Calculations on I8BrCl3 (P1, triclinic) (under biaxial strain of -0.75% in the (100) plane) with HSE06+D3(BJ) yield a calculated electronic band gap of 2.35 eV.
With TM, we obtain for ZnSnO3 (R3c) (on the lattice of CdSnO3) (remark: doubtful: the cell isn't fully relaxed) a calculated electronic band gap of 0.72 eV. When unstrained ZnSnO3 (R3c) is measured, the band gap is 3.4 eV.
Calculations on HfIrCu4 (F-43m) with sX-LDA yield a calculated electronic band gap of 0.00 eV.
With r2SCAN, we obtain for Ba8P4SO (C2/m, monoclinic) a calculated electronic band gap of 1.46 eV.